DFT results

r2SCAN+rVV10 predicts that adsorbed Pt(PF₃)₄ on hydroxylated alpha-Al₂O₃(0001), 15.3 bridging OH/nm² (coverage 0.73 per nm², intact) has a Bader charge on the adsorbate (net, positive for electron loss) of -0.04 e and a vacuum level shift upon adsorption of 0.25 eV.
rev-vdW-DF2 predicts that NH2 adsorbed on Si-terminated ZrSi2(021) (axes c < a < b) has a Bader charge on the adsorbate (net) of -0.72 e, a ΔΦ (after minus before adsorption) at one adsorbate per 0.92 nm² of -0.54 eV and a maximum harmonic vibrational wavenumber of the adsorbate of 3429 cm^-1.
r2SCAN+rVV10 predicts that adsorbed NH₂ on amorphous InGaZnO₄ at an OH coverage of 6.9 groups per nm² (coverage 0.86 per nm², intact) (remark: one small patch, and a learned potential made the glass; the surface is metastable, as it has a lower form; a bond of the surface opens) has a Bader charge on the adsorbate (net, positive for electron loss) of 0.00 e, a vacuum level shift upon adsorption of -0.53 eV and an absolute Hirshfeld spin moment of the adsorbate of 0.83 Bohr magnetons.
rev-vdW-DF2 gives adsorbed Ru(cyclo-CH₂CHCHCHCHCH) on the (101̄5) facet of ruthenium a Bader charge on the adsorbate (net) of -0.21 e, a ΔΦ (after minus before adsorption) at one adsorbate per 1.35 nm² of -0.58 eV and a maximum harmonic vibrational wavenumber of the adsorbate of 3071 cm^-1.
r2SCAN+rVV10 predicts that SiH3(NMe2) adsorbed on TiN(111), with a full layer of O in the places of the next N (coverage 1.08 per nm², intact) (remark: an idealized termination; a bond of the surface opens) has a Bader charge on the adsorbate (net, positive for electron loss) of 0.20 e and a Δφ upon adsorption of -2.22 eV.
r2SCAN+rVV10 gives SiMe2(NMe2)2 adsorbed on hydroxylated monoclinic HfO2(-111), with 2.3 terminal OH and 2.3 bridging OH per nm² (coverage 0.76 per nm², intact) a Bader charge on the adsorbate (net, positive for electron loss) of 0.07 e and a vacuum level shift upon adsorption of -0.78 eV.
r2SCAN+rVV10 gives NH3 adsorbed on Cu(100), with half a layer of Cl in fourfold hollows (c(2×2)) (coverage 0.99 per nm², intact) a Bader charge on the adsorbate (net, positive for electron loss) of 0.01 e and a Δφ upon adsorption of -0.50 eV.
r2SCAN+rVV10 predicts that C2H4 adsorbed on Si(100)-(2×1), with one H on each dimer atom (coverage 0.85 per nm², intact) (remark: at best metastable, as a reacted form is lower in r2SCAN+rVV10) has a Bader charge on the adsorbate (net, positive for electron loss) of -0.01 e and a vacuum level shift upon adsorption of -0.06 eV.
r2SCAN+rVV10 predicts that Mo(NtBu)2(NMe2)2 adsorbed on amorphous SiO2 with 4.1 Si-CH3 per nm² (coverage 0.34 per nm², intact) (remark: one small patch, and a learned potential made the glass) has a Bader charge on the adsorbate (net, positive for electron loss) of 0.02 e and a vacuum level shift upon adsorption of 0.01 eV.
r2SCAN+rVV10 gives acetic acid adsorbed on hydroxylated hexagonal La2O3(0001), with 10.0 OH per nm² (coverage 0.83 per nm², intact) (remark: one of several forms of this termination; the surface is metastable, as it has a lower form; at best metastable, as a reacted form is lower in r2SCAN+rVV10; a bond of the surface opens) a Bader charge on the adsorbate (net, positive for electron loss) of -0.29 e and a vacuum level shift upon adsorption of 0.35 eV.
rev-vdW-DF2 gives SiH₃SiH(ads) on hex. MoSi₂(101̄1) (Si-term.) (remark: the surface itself rearranges; some starts fell apart, so it may be short-lived) a Bader charge on the adsorbate (net) of -0.26 e, a ΔΦ (after minus before adsorption) at one adsorbate per 1.07 nm² of -0.44 eV and a maximum harmonic vibrational wavenumber of the adsorbate of 2139 cm^-1.
r2SCAN+rVV10 predicts that H₂ adsorbed on Mo(110)-(2×1)-O with 0.5 ML O in threefold hollows (coverage 0.89 per nm², intact) has a Bader charge on the adsorbate (net, positive for electron loss) of -0.12 e and a Δφ upon adsorption of -0.08 eV.
r2SCAN+rVV10 gives SiH3(NiPr2) adsorbed on fluorinated β-Ga2O3(010), with 2.9 terminal F and 8.7 bridging F per nm² (coverage 0.73 per nm², intact) (remark: the surface is metastable, as it has a lower form; at best metastable, as a reacted form is lower in r2SCAN+rVV10) a Bader charge on the adsorbate (net, positive for electron loss) of 0.28 e and a vacuum level shift upon adsorption of -1.08 eV.
r2SCAN+rVV10 predicts that aniline adsorbed on Si0.5Ge0.5(100)-(2×1), with one H on each dimer atom (coverage 0.82 per nm², intact) (remark: one random arrangement of the alloy) has a Bader charge on the adsorbate (net, positive for electron loss) of 0.00 e and a vacuum level shift upon adsorption of -0.05 eV.
rev-vdW-DF2 predicts that Al(Me-amd) adsorbed on Al-terminated θ-CuAl2(001) precovered with 10.9 Al per nm² (1.46 nm² cell, Me-amd: N,N'-dimethylacetamidinate) (remark: the surface itself rearranges) has a Bader charge on the adsorbate (net) of -0.21 e, a work function shift upon adsorption of -1.14 eV and a maximum harmonic vibrational wavenumber of the adsorbate of 3070 cm^-1.
r2SCAN+rVV10 gives HF adsorbed on the β-Si₃N₄(0001) surface bearing 6.0 F and 6.0 NH groups per nm² (coverage 0.67 per nm², intact) a Bader charge on the adsorbate (net, positive for electron loss) of -0.01 e and a vacuum level shift upon adsorption of 0.10 eV.
r2SCAN+rVV10 gives SiMe3Cl adsorbed on Ge(100)-(2×1), with one OH and one H on each dimer, and every OH on the same side of the row (coverage 0.78 per nm², intact) (remark: at best metastable, as a reacted form is lower in r2SCAN+rVV10) a Bader charge on the adsorbate (net, positive for electron loss) of 0.02 e and a vacuum level shift upon adsorption of -0.27 eV.
rev-vdW-DF2 predicts that Si(CH₃)(N(C(CH₃)(NCH₃))(CH₃))/Ni(111) has a Bader charge on the adsorbate (net) of 0.40 e, a ΔΦ (after minus before adsorption) at one adsorbate per 0.85 nm² of -1.99 eV and a maximum harmonic vibrational wavenumber of the adsorbate of 3077 cm^-1.
rev-vdW-DF2 predicts that IrCp adsorbed on Si-terminated IrSi(011) (axes b < a < c) has a Bader charge on the adsorbate (net) of -0.43 e, a ΔΦ (after minus before adsorption) at one adsorbate per 1.57 nm² of -0.70 eV and a maximum harmonic vibrational wavenumber of the adsorbate of 3162 cm^-1.
rev-vdW-DF2 gives SiFCH₃ on the Si-terminated (101̄2) surface of NbSi₂ a Bader charge on the adsorbate (net) of -0.05 e, a ΔΦ (after minus before adsorption) at one adsorbate per 1.53 nm² of -0.20 eV and a maximum harmonic vibrational wavenumber of the adsorbate of 3026 cm^-1.
rev-vdW-DF2 predicts that HCO on the Si-terminated (111) surface of NiSi₂ has a Bader charge on the adsorbate (net) of -1.49 e, a ΔΦ (after minus before adsorption) at one adsorbate per 1.15 nm² of 0.10 eV and a maximum harmonic vibrational wavenumber of the adsorbate of 2952 cm^-1.
rev-vdW-DF2 predicts that P2 adsorbed on Al/Ni-terminated NiAl(110) (remark: some starts fell apart, so it may be short-lived) has a Bader charge on the adsorbate (net) of -1.40 e, a ΔΦ (after minus before adsorption) at one adsorbate per 0.94 nm² of 0.09 eV and a maximum harmonic vibrational wavenumber of the adsorbate of 387 cm^-1.
rev-vdW-DF2 gives B2 adsorbed on Ni/Si-terminated NiSi(111) a Bader charge on the adsorbate (net) of -1.85 e, a ΔΦ (after minus before adsorption) at one adsorbate per 1.16 nm² of 0.05 eV and a maximum harmonic vibrational wavenumber of the adsorbate of 1006 cm^-1.
r2SCAN+rVV10 predicts that θ-TaN(0001) with a full layer of NH in the next N sites and adsorbed CO (coverage 1.12 per nm², intact) (remark: an idealized termination; a bond of the surface opens) has a Bader charge on the adsorbate (net, positive for electron loss) of 0.85 e and a Δφ upon adsorption of 0.20 eV.
rev-vdW-DF2 predicts that AlH(CH₃) adsorbed on the Al-terminated RuAl(100) surface pre-covered by 16.7 O nm⁻² (1.07 nm² cell) (remark: the surface itself rearranges; the layer rearranges into a lower form than its reference; an adsorbed state may be short-lived) has a Bader charge on the adsorbate (net) of 0.90 e, a work function shift upon adsorption of -0.34 eV and a maximum harmonic vibrational wavenumber of the adsorbate of 2997 cm^-1.
r2SCAN+rVV10 gives hexafluorobutadiene adsorbed on bare Cu2O(111) (coverage 0.81 per nm², intact) (remark: the surface is metastable, as it has a lower form; a bond of the surface opens) a Bader charge on the adsorbate (net, positive for electron loss) of 0.95 e and a vacuum level shift upon adsorption of 0.50 eV.
r2SCAN+rVV10 gives NbCl₅ on an otherwise clean Rh(111) surface (coverage 1.01 per nm², intact) (remark: at best metastable, as a reacted form is lower in r2SCAN+rVV10) a Bader charge on the adsorbate (net, positive for electron loss) of -0.51 e and a Δφ upon adsorption of 0.44 eV.
rev-vdW-DF2 gives OSiO on MnP-type RhSi(011), Si-terminated, in the b < a < c axis setting a Bader charge on the adsorbate (net) of -1.16 e, a ΔΦ (after minus before adsorption) at one adsorbate per 1.58 nm² of 0.18 eV and a maximum harmonic vibrational wavenumber of the adsorbate of 829 cm^-1.
rev-vdW-DF2 predicts that CH2NCH adsorbed on Ni-terminated δ-Ni2Si(100) (axes b < a < c) has a Bader charge on the adsorbate (net) of -0.15 e, a ΔΦ (after minus before adsorption) at one adsorbate per 1.05 nm² of -0.32 eV and a maximum harmonic vibrational wavenumber of the adsorbate of 2997 cm^-1.
r2SCAN+rVV10 predicts that HCl on the bare dimer-reconstructed (100) surface of diamond, (2×1) with symmetric dimers (coverage 0.99 per nm², intact) (remark: a lower magnetic state wasn't used; at best metastable, as a reacted form is lower in r2SCAN+rVV10) has a Bader charge on the adsorbate (net, positive for electron loss) of -0.04 e and a vacuum level shift upon adsorption of 0.31 eV.